Calculated properties

At the r2SCAN+rVV10 with HSE06 band edges level, a Co₂Al₉(001)/tetragonal GeO₂(100) Schottky contact (remark: this method failed a lab check: a barrier's change between two metals on one substrate) shows an electron barrier of -0.0469 eV and a hole barrier of 3.80 eV.